First-principles data

## Zn7Li9N8 in F-43m, #216
r²SCAN results
incompressibility: 121 GPa

## Si15C17 in P-42m
r²SCAN results
average volume per atom: 10.0 A^3/atom

## Cu2Ba2Te in R-3m, #166
PBEsol results
ρ: 5.81 g/cm^3
formation energy ΔE_cp relative to the most competing phases: 122 meV/atom
DOS(E_F): 0.36 per eV per atom

## V2SiC(20-21) surface in P6_3/mmc, #194
r²SCAN results
γ_surf: 2.21 J/m²

## AlZn6AgTe2S6 in Cm, #8
r²SCAN results
ρ: 4.59 g/cm^3
formation energy ΔE_cp relative to the most competing phases: 82 meV/atom
cohesive energy E_c: 3.12 eV per atom

## WLa2O6 in I4_1/acd, #142, substitutional Cd on the La site
the study of a defect (r²SCAN, against HSE06's band edges) results
defect formation energy for a midgap Fermi level, minimized over the allowed atomic chemical potentials: 1.31 eV

## Al2CoReTa2 in C2/m, #12
r²SCAN results
average volume per atom: 14.9 A^3/atom

## Ni11Ge2Se4 in P4mm, #99
r²SCAN+rVV10 results
ΔE_f: -0.29 eV per atom

## WTi19Li8Na3B48 in P6/mmm, #191
r²SCAN results
ρ: 3.58 g/cm^3
cohesive energy E_c: 6.05 eV per atom
DOS(E_F): 0.123 per eV per atom

## AlKSiTeSe3 in P1, #1
HSE06 results
calculated electronic band gap: 2.80 eV

## AuAgRaGeS4 in C2, #5
DD-r²SCANH with spin-orbit coupling results
difference between the lowest direct and fundamental band gaps (E_dir − E_g) in DD-r2SCANH: 0.10 eV

## CdCu2GeTeS3 in Cm, #8
HSE06 results
calculated direct gap E_g^dir: 1.24 eV
calculated band gap in the presence of spin-orbit coupling: 1.19 eV

## SrSiAs2(101) surface in I-42d, #122
r²SCAN results
remark: may be polar
γ_surf: 0.75 J/m²

## ordered In0.25Al0.75Sb(211) surface in I-42m, #121
r²SCAN+rVV10 results
γ_surf: 0.78 J/m²

## AuCa3 in Pnma, #62
r²SCAN results
ρ: 4.00 g/cm^3
formation energy ΔE_cp relative to the most competing phases: 1 meV/atom
cohesive energy E_c: 2.92 eV per atom
DOS(E_F): 0.87 per eV per atom

## ReRbO3S in P2_1/c, #14
r²SCAN results
net magnetic moment μ: 0.00 Bohr magnetons per atom

## CuFeO3 in Pnma
r²SCAN+U results
ΔE_f: -1.10 eV per atom

## Al2Cu2CaLi(110) surface in Cmmm, #65
PBEsol results
γ_surf: 1.12 J/m²

## GeNb2Mo2S8 in Cmce
HSE06 results
calculated electronic band gap: 1.13 eV

## neodymium sesquioxide (Nd2O3) in R-3, #148, O vacancy
the study of a defect in HSE06 (with r²SCAN's lattice and size correction) results
remark: 4f levels left out
depth of the defect donor level from the conduction band edge (HSE06 hybrid functional): 1.05 eV
depth of the deepest anion vacancy level from the nearest band edge (HSE06): 2.11 eV

## Ni5Zn3Ga2 in Cmmm
r²SCAN results
ΔE_f: -0.31 eV per atom

## AgCsPH in Pnma, #62
r²SCAN results
average volume per atom: 27.4 A^3/atom

## ZnNi3N in Pm-3m, #221
r²SCAN results
ΔE_f: -0.17 eV per atom

## Co4MgLa(111) surface in F-43m, #216
r²SCAN results
γ_surf: 1.12 J/m²

## Re2Mo3Ba3RbCsO20 in C2, #5
r²SCAN results
average volume per atom: 18.2 A^3/atom

## orthorhombic MgB12C2
r²SCAN+rVV10 results
shear modulus: 227 GPa
Young's modulus: 516 GPa

## Al2GaIr4KGe in P4/nmm, #129
r²SCAN+rVV10 results
average volume per atom: 16.8 A^3/atom

## CuAl2VN4 in I-4
r²SCAN results
net magnetic moment μ: 0.00 Bohr magnetons per atom

## AlMgNdGeTe2(0001) surface in R-3m, #166
r²SCAN results
γ_surf: 0.04 J/m²

## Mg2ZnWN4 in Pmn21
HSE06 results
calculated electronic band gap: 4.38 eV

## ZnK6As2Te in R-3m, #166
r²SCAN+rVV10 results
ΔE_f: -0.76 eV per atom

## Na2P3H in P-1, #2
r²SCAN results
net magnetic moment μ: 0.00 Bohr magnetons per atom